DFT results

r²SCAN gives AuI<sub>4</sub>Rb<sub>5</sub> (space group I4/mmm) ((001)-plane biaxial strain: +1.5%) (remark: without LO-TO splitting) a highest Γ-point phonon frequency of 93 cm⁻¹. LAK gives Au<sub>2</sub>InPd (space group P4/mmm) a calculated electronic band gap of 0.00 eV. PET-MAD-S 1.6 (machine-learned potential) gives Ag<sub>2</sub>AlGaSe<sub>2</sub>Te<sub>2</sub> (space group C2) a lowest zone-center optical phonon frequency (negative if imaginary) of 25.70 cm⁻¹. r2SCAN+D3(BJ)-ATM predicts that Ba<sub>2</sub>O<sub>8</sub>Sn<sub>3</sub> (space group C2/m) has an average electron effective mass of 0.38 m₀. PBEsol predicts that SrLaCuGa (space group F-43m) has an elastic Debye temperature θ<sub>D</sub> of 225.4 K. PBEsol predicts that Cl<sub>2</sub>IPZn<sub>3</sub> (space group Pm) has a bulk modulus K of 30 GPa. r²SCAN gives AlHg<sub>3</sub>La (space group I4mm) ((001)-plane biaxial strain: +1%) a mean density of states in a window of roughly ±0.2 eV centred on E<sub>F</sub> of 0.403 states/eV per atom, a strain-induced change in total energy of 1.408 meV per atom and an avg. in-plane stress (+ = tension) of 0.885 GPa. PBEsol predicts that AlGa<sub>3</sub>La<sub>4</sub> (space group Cm) has a mean density of states in a window of roughly ±0.4 eV centred on E<sub>F</sub> of 1.107 states/eV per atom and a maximum zone-centre phonon frequency ω<sub>max</sub> of the modelled cell of 286.8 cm⁻¹. MACE-MPA-0 (machine-learned potential) gives Sc4RhIn (space group P4/mmm) a Hill shear modulus of 29.17 GPa, a Young's modulus E in the Hill approximation of 76.49 GPa, an elastic constant C<sub>11</sub> of 108.5 GPa, an elastic constant C<sub>12</sub> of 38.51 GPa, an elastic constant C<sub>13</sub> of 57.53 GPa and an elastic constant C<sub>33</sub> of 83.29 GPa. r2SCAN+rVV10 gives CoLaY (space group Immm) (-0.8% uniaxial strain parallel to [100]) a mean density of states in a window of roughly ±0.2 eV centred on E<sub>F</sub> of 0.808 states/eV per atom, a strain-induced change in total energy of 0.371 meV per atom and a uniaxial stress (tension positive) of -0.625 GPa. PBEsol gives AlGaNb<sub>2</sub>O<sub>8</sub> (space group Cm) a static k value of 14.3. r²SCAN predicts that hexagonal MoP ((11-20)-plane biaxial strain: +1%) has a mean density of states in a window of roughly ±0.2 eV centred on E<sub>F</sub> of 0.377 states/eV per atom, an average electron speed at the Fermi level of 6.341 10⁵ m/s, a directionally averaged bare plasma frequency of 5.441 eV, a mean ρ<sub>0</sub> × λ over crystal directions of 11.60 10⁻¹⁶ Ω m², a strain-induced change in total energy of 4.263 meV per atom and an avg. in-plane stress (+ = tension) of 4.723 GPa. r²SCAN gives CdPb<sub>3</sub>S<sub>6</sub>Sn<sub>2</sub> (space group Amm2) an E<sub>form</sub> of -0.59 eV atom⁻¹. r²SCAN predicts that NiSn (space group P6<sub>3</sub>/mmc) has a lowest zone-center optical phonon frequency (negative if imaginary) of 135.4 cm⁻¹, an ab-plane electron-phonon resistivity at 300 K of 5.122 μΩ cm, a c-axis electron-phonon resistivity at 300 K of 11.80 μΩ cm, an electron-phonon interaction constant lambda of 0.284 and a 300 K electron mean free path of 14.55 nm. HISS predicts that HfInTiZn (space group P4mm) has an atomic volume of 18.4 Å3/atom. PBEsol gives Cd3ZnTe3S (space group Pmm2) (+2% uniaxial strain along [001]) a lowest zone-center optical phonon frequency (negative if imaginary) of 29.53 cm⁻¹. HSE06 gives ScZrRuPt (space group F-43m) a lowest zone-center optical phonon frequency (negative if imaginary) of 107.3 cm⁻¹. r²SCAN gives SnGe4Se2Te3 (space group Cm) a bulk modulus K of 31 GPa. PBEsol gives Bi<sub>6</sub>O<sub>8</sub>S (space group R-3) a bulk modulus K of 33 GPa. PBEsol predicts that Ba2Al3Ge (space group P-6m2) has an E<sub>form</sub> of -0.33 eV atom⁻¹. r²SCAN predicts that CaO<sub>6</sub>Pb<sub>2</sub>Te (space group C2/m) has an orientationally averaged effective hole mass (harmonic average) of 1.747 m₀. PBEsol predicts that Ge<sub>2</sub>MoRu<sub>3</sub> (space group P4/mmm) has an elastic constant C<sub>33</sub> of 396.6 GPa, an elastic constant C<sub>44</sub> of 100.6 GPa, a Poisson's ratio (Voigt–Reuss–Hill average) of 0.314, a v<sub>L</sub> (polycrystal) of 6.148 km/s, a transverse sound velocity v<sub>t</sub> of the polycrystalline aggregate of 3.200 km/s and an elastic Debye temperature θ<sub>D</sub> of 445.3 K. PBEsol gives Zn2Sn2Sb3P (space group C2) a transverse sound velocity v<sub>t</sub> of the polycrystalline aggregate of 2.192 km/s and an elastic Debye temperature θ<sub>D</sub> of 238.0 K. WC gives BiBr<sub>6</sub>CsNa<sub>2</sub> (space group R3) ((0001)-plane biaxial strain: +1.2%) a strain-induced change in total energy of 0.655 meV per atom and an avg. in-plane stress (+ = tension) of 0.239 GPa.